Calculated properties

- rhombohedral In7GaN5Sb3 (space group R3m): PET-MAD-S 1.6 (machine-learned potential) formation energy 0.07 eV/atom
- monoclinic CrPt2 (space group Cm): MACE-MPA-0 (machine-learned potential) bulk modulus 150 GPa
- tetragonal Ga2S3 (space group I41md), +1% uniaxial deformation along [001]: mBJ calculated smallest direct gap 3.804 eV; vs experimental value: unstrained Ga2S3 (Cc): band gap 2.8 eV
- orthorhombic MgSnO3 (space group Cmcm): DFT (PBEsol) formation energy -2.07 eV/atom
- ZrRhGa (space group P-6m2): HSE06 hybrid DFT formation energy -0.90 eV/atom
- orthorhombic FePtB2 (space group Amm2): DFT (PBEsol) net magnetic moment 0.29 μB/atom
- tetragonal SrYFe2O5 (space group P4/mmm): PET-OMat-S (machine-learned potential) volume 12.9 Å³/atom
- SrAg2Pd (space group Cmcm): MACE-MPA-0 (machine-learned potential) volume 23.0 Å³/atom
- monoclinic C30H18 (space group P21/c), pressure: 6 GPa: r2SCAN+D3(BJ) calculated smallest direct gap 2.245 eV
- PF3 (space group Ama2), +1.5% biaxial strain in the (100) plane: HSE06+D3 lattice constant a 7.952 Å, lattice constant b 8.258 Å, lattice constant c 4.540 Å, density 1.960 g/cm³, mean distance to the nearest neighbour 1.576 Å, shortest distance from P to its first shell of neighbours 1.575 Å
- orthorhombic Zn3Cu2O5 (space group Immm): r2SCAN meta-GGA density of states within about 0.2 eV of the Fermi level 0.219 states/eV per atom
- tetragonal Cs2NaVClF5 (space group I4mm): PBEsol+DMFT largest lasting moment of a d shell in the paramagnet 1.969 μB, largest instantaneous moment of a d shell 2.096 μB
- tetragonal HfCr4Zn3 (space group P4/mmm): PET-OMat-S (machine-learned potential) (remark: not the ground state) shear modulus (Hill average) 53.55 GPa, Young's modulus (Hill average) 135.9 GPa, elastic constant C11 139.1 GPa, elastic constant C12 83.16 GPa, elastic constant C13 74.71 GPa, elastic constant C33 140.2 GPa
- monoclinic ordered Ge3Sn0.5Si1.5C3 (space group Pm), +1% biaxial strain parallel to (001): HSE06 hybrid DFT calculated band gap 0.85 eV
- monoclinic Cd3SnPb2As3Sb3 (space group Cm): PET-MAD-S 1.6 (machine-learned potential) volume 32.4 Å³/atom
- 1T-VSe2, pressure: 1.5 GPa: rVV10 change in volume -3.514 %
- monoclinic RuAg2CuO4 (space group P2/m): r2SCAN meta-GGA volume 12.6 Å³/atom
- monoclinic C6H15N3O7 (space group P21), pressure: 3 GPa: PET-OMat-S+D3(BJ) (machine-learned potential) (remark: without LO-TO splitting) highest zone-center phonon frequency 3373 cm-1
- monoclinic Na2CoF2Cl2 (space group C2/m), spin spiral with a rotation angle of 90°: DFT (PBEsol) largest spin moment on one atom 2.547 μB
- tetragonal Ba2PVN4 (space group P4mm): r2SCAN meta-GGA density of states within about 0.2 eV of the Fermi level 0.184 states/eV per atom, spin polarisation near the Fermi level 34.38 %, largest spin moment on one atom 0.996 μB
- tetragonal Mn2FePtPd2 (space group P4mm), lattice fixed to that of Mn2FePtNi2: r2SCAN meta-GGA density of states within about 0.2 eV of the Fermi level 0.354 states/eV per atom, spin polarisation near the Fermi level -39.58 %, largest spin moment on one atom 3.954 μB
- trigonal NbVI6 (space group P-31m): r2SCAN+D3(BJ) lattice constant a 7.147 Å, lattice constant c 6.519 Å, density 5.214 g/cm³, mean distance to the nearest neighbour 2.800 Å, shortest distance from Nb to its first shell of neighbours 2.798 Å, longest distance from Nb to its first shell of neighbours 2.798 Å
- WV2CrN4 (space group Cmmm): MACE-MPA-0 (machine-learned potential) volume 8.9 Å³/atom
- trigonal In5GaP6 (space group P3m1): rSCAN (remark: doubtful: it includes the strain energy of another functional's geometry) formation energy -0.38 eV/atom